First-principles data

Calculations on a complex of an Al atom occupying a Hf lattice site and a Lu atom occupying a Hf lattice site (Al_Hf–Lu_Hf) in baddeleyite-type hafnium oxide with hybrid DFT (HSE06) (remark: the host may rearrange around Al_Hf–Lu_Hf(0)) yield a metastable (0/−1) level relative to the valence band maximum of 1.34 eV and a metastable (0/−1) level's depth below the conduction band minimum of 4.35 eV.